First-principles data

r2SCAN meta-GGA gives fluorite-type nickel disilicide (+2.4% equibiaxial strain in (111)) a frequency of the lowest Γ-point optical mode (negative values denote imaginary frequencies) of 284.3 cm-1, a phonon resistivity ρ_ph perpendicular to c at room temperature of 11.35 μΩ·cm, a phonon-induced electrical resistivity in the c direction at room temperature of 12.42 μΩ·cm, an EPC constant λ of 0.284 and a conduction-electron mean free path at room temperature of 13.08 nm. Experimentally, unstrained NiSi2 (Fm-3m) has a resistivity of 50 μΩ cm (approximate value, silicide formed at 750 C) and a resistivity of 50 μΩ cm (approximate).
vdW-DF-cx gives the Nb-Cr compound Nb6Cr (C2/m) a theoretical VBM–CBM gap of 0.0 eV.
r2SCAN meta-GGA gives Br2CsF4GeRb (I-4m2) a conduction-band effective mass of 0.63 mₑ.
BLYP predicts that AlBN2 (P-4m2) (+1.5% equibiaxial strain in (110)) has an average volume per atom of 9 A^3/atom.
r2SCAN meta-GGA gives PdPtAgAl (I4/mmm) (on the lattice of PdPtAgGa) a density of states within about 0.2 eV of the Fermi energy of 0.268 states/eV per atom.
DFT-LDA predicts that the cesium sodium mercury arsenide Cs2Na2HgAs2 (R-3m) has a ΔE_f of -0.5 eV per atom.
HSE06+D3 predicts that argon (Ar) (Pm-3n) (at a pressure of 6 GPa) has a theoretical direct gap E_g,dir of 10.51 eV. When Ar (solid, Fm-3m) at ambient pressure is measured, the band gap is 14.17 eV (exciton absorption spectrum).
GGA-PBEsol predicts that NaLi4NBr2 (R-3m) has an elastic constant C13 of 17.30 GPa, an elastic constant C33 of 63.25 GPa, an elastic constant C44 of 23.41 GPa, a Poisson's ratio (Voigt–Reuss–Hill average) of 0.244, a speed of sound (longitudinal, polycrystalline) of 4.641 km/s and a transverse elastic wave velocity in the polycrystal of 2.699 km/s.
GGA-PBEsol gives the Ba-Ir-Ni-Cu compound BaIrNiCu (R3m) a frequency of the lowest Γ-point optical mode (negative values denote imaginary frequencies) of 49.51 cm-1, a phonon resistivity ρ_ph perpendicular to c at room temperature of 17.31 μΩ·cm, a phonon-induced electrical resistivity in the c direction at room temperature of 65.91 μΩ·cm, an EPC constant λ of 0.238 and a conduction-electron mean free path at room temperature of 14.89 nm.
MACE-MPA-0 (machine-learned potential) gives ordered Ba0.5Sr0.5Te (R-3m) (uniaxial strain ∥ [11-20]: +1.5%) an average volume per atom of 41 A^3/atom.
BEEF-vdW predicts that LuNbSe4 (P2/c) has a conduction-band effective mass of 1.18 mₑ.
GGA-PBEsol gives CGe8Si (Imm2) a ΔE_f of 0.3 eV per atom.
r2SCAN meta-GGA gives CGaLuO (R-3m) a theoretical VBM–CBM gap of 1.1 eV.
PET-OMat-S+D3(BJ) (machine-learned potential) predicts that ZnGa2SeS3 (Cm) has an incompressibility of 50 GPa.
GGA-PBEsol gives AlAs4In4P (Imm2) (at a pressure of 3 GPa) (remark: without LO-TO splitting) an ω_max(Γ) of 359 cm-1.
GGA-PBEsol gives the Zn-Ti-Pt compound ZnTiPt6 (P4/mmm) a frequency of the lowest Γ-point optical mode (negative values denote imaginary frequencies) of 86.87 cm-1, a phonon resistivity ρ_ph perpendicular to c at room temperature of 17.62 μΩ·cm, a phonon-induced electrical resistivity in the c direction at room temperature of 19.57 μΩ·cm, an EPC constant λ of 0.308 and a conduction-electron mean free path at room temperature of 6.619 nm.
MACE-MPA-0 (machine-learned potential) predicts that Ruddlesden-Popper barium orthostannate (I4/mmm) (+2% [110] uniaxial strain, lateral dimensions fixed) has an E(ε) − E(0) of 3.257 meV per atom and an applied uniaxial stress (σ > 0 for tension) of 2.973 GPa.
HSE06 hybrid DFT predicts that the yttrium indium nitride YInN2 (I4_1/amd) has a theoretical VBM–CBM gap of 2.2 eV.
WC gives the Ru-Ni compound Ru2Ni (I4/mmm) an average volume per atom of 13 A^3/atom.
DFT-LDA predicts that the Ru-Cu compound RuCu3 (P-6m2) has a density of states within about 0.2 eV of the Fermi energy of 0.748 states/eV per atom.
DFT-LDA predicts that the magnesium hafnium arsenide MgHfAs2 (C2/m) has a theoretical VBM–CBM gap of 0.0 eV.
HSE12s gives YHI2 (P63/mmc) a theoretical VBM–CBM gap of 3.6 eV.
GGA-PBEsol predicts that the lanthanum lead oxide La6Pb3O2 (I4/mmm) (at the lattice parameters of La6Sn3O2) has a density of states within about 0.4 eV of the Fermi energy of 0.576 states/eV per atom.
r2SCAN+D3(BJ) gives As8GeSe8Sn7 (P2) (remark: doubtful) a directionally averaged hole effective mass (harmonic mean) of 0.586 mₑ.